r2SCAN hyperfine tensor gives VV⁰ with Sn at a back site in 3C-SiC strained by (−2%, −1.1%, −2%) an anisotropic hyperfine constant b of ¹³C at C1 of 19.0 MHz.